| formula | system | theory | remark | result |
|---|---|---|---|---|
| bare CoSi2(111), ending in a Si-Co-Si trilayer | O atom (bonded to C, and to Si of the surface; accepting an H bond from O) of intact adsorbed hexafluoroacetylacetone (enol), coverage 0.91 per nm² | RPBE ΔSCF on r²SCAN+rVV10 geometries | its lab check passed, but had no case like this | O 1s core-electron binding energy (CEBE) from E_F on a scale anchored to one measured line 531.42 eV |
| α-cristobalite SiO2(101) with 4.9 single silanols per nm² | etch step (*O)2GeF2 + HF(g) → (*O)GeF3 + *OH (HF breaking the Ge-O back bond; once the site has reacted with 1 HF; Ge in place of the reacting Si atom), 1.63 nm² cell | r²SCAN+rVV10 | - | zero-point vibrational energy (ZPVE) correction to the barrier height from the adsorbed state -0.07 eV; ZPE correction to the transition-state energy relative to the separated reactants 0.02 eV; ZPE correction to the reactant adsorption energy 0.09 eV; ΔZPE of reaction, from isolated reactants to product 0.11 eV |
| host O atom near the interface of a-Al2O3 on a-InGa3Zn2O8 | 0.8 Å into the amorphous InGa3Zn2O8 from interface 2, total charge +1, reaction: O-H → H on another O, sought towards the channel's middle | DFT-r2SCAN | one path at one site in one model; an end point may not be fully relaxed; a higher saddle may be missing; the path dips below its start; the reactants have a lower arrangement; not checked against measurements | E_TS − E_IS 0.21 eV |
| splitting by F⁻, with water as the solvent, of the Zr–N bond in the Zr(OH)3-NHZr(OH)3 cluster used to model the oxidised surface of a nitride of zirconium | 3 further explicit waters, etchant at 1 mol/L, a path on which the metal first binds the new group | LC-ωPBE-D3(BJ)/SMD//B3LYP-D4 | this method missed its lab check; the change with temperature is unreliable; the metal has fewer neighbors than in many solids, so may react far more easily than its film; the metal may hold too few waters; ωB97M-V's barriers on metals are below measured ones; forms with a further bridge, which can be much lower, were left out | log10 of the Eyring rate constant per bond (s⁻¹) at 80 °C and 1 M etchant 3.8 |
| Si on Ga's site in free-standing monolayer GaS | - | DFT-HSE06 | - | most stable charge state for E_F at midgap 1 e; upper limit of the stable charge-state range 1 e; lowest accessible stable charge state q -1 e |
| rutile (TiO2)_8 cell with Be occupying 1 of the Ti sites and 1 of the interstitial sites | lowest arrangement found, stress-free, space group P1, the ideal rutile cell's axes a ≤ b | DFT-PBEsol | the same calculation in PBEsol on the r2SCAN+rVV10 structure missed its lab check; the rutile cell is partly reconstructed | electronic contribution to the permittivity along a 6.29; ε_∞ (E ∥ b) 6.26; electronic (ion-clamped) permittivity along c 7.13 |
| the reaction SiCl3I* → SiCl3* + I* on Si-terminated C54-TiSi2(111) precovered with 8.8 Si per nm² | 1.36 nm² cell | RPBE//rev-vdW-DF2 | not checked against measurements | reaction energy for separately adsorbed reactants and products -0.73 eV |
| a-Si2N2O with mixed termination (1.7 NH2 + 3.4 OH + 3.4 NH per nm²) | reaction O-H* + GeCl4 → O-GeCl3* + HCl, 1.18 nm² cell, gas at 10 Pa | transition-state theory on optB88-vdW//r²SCAN+rVV10 | r2SCAN+rVV10 missed its lab check on sticking probabilities; includes a surface proton's move; its edge-sharing tetrahedra may be unusually reactive; one patch of a glass that a learned potential made; the adsorbed by-product has given its proton to another atom; the slab has a lower form; with estimated vibrations | log10 of the site-normalised net rate (s⁻¹) at 150 °C, parallel reactions not considered -0.3; log10 of the site-normalised net rate (s⁻¹) at 250 °C, parallel reactions not considered -0.5; log10 of the site-normalised net rate (s⁻¹) at 350 °C, parallel reactions not considered -0.5; log10 of the site-normalised net rate (s⁻¹) at 450 °C, parallel reactions not considered -0.6 |
| gas-phase dissociative electron attachment e⁻ + SiH2(NHtBu)2 → SiH2(NHtBu)⁻ + NHtBu | - | r²SCAN-D4//ωB97X-D3(BJ) | not checked against measurements | thermochemical threshold at 0 K 2.99 eV |
| gaseous WOF2 | name: difluorooxotungsten | ωB97M-V without VV10//ωB97X-D3(BJ) | not checked against measurements | mean static electronic polarizability volume α′ 6.58 Å³ |
| single Cu atom on freestanding 1H-WSe2 monolayer with two adjacent Se vacancies in the top Se layer | - | RPBE on r²SCAN+rVV10 geometries | not checked against measurements | energy barrier for penetration through the sheet from above, measured from the landing site 3.15 eV; penetration barrier from below, relative to the landing site 1.55 eV |
| Si(100)-(2×1), with one H on each dimer atom | band of the bend of SiH bonded to Ru and three Si (the higher in wavenumber of 2 such; one mode per cell) at the reacting site after the step Si-H* + RuCp2 → Si-Ru(C5H5)* + CpH, 1.2 nm² cell | DFT-PBEsol | not checked against measurements; the product may have lower forms; rough, from few k-points | I_IR per cell (in-plane, x + y) 560 km/mol |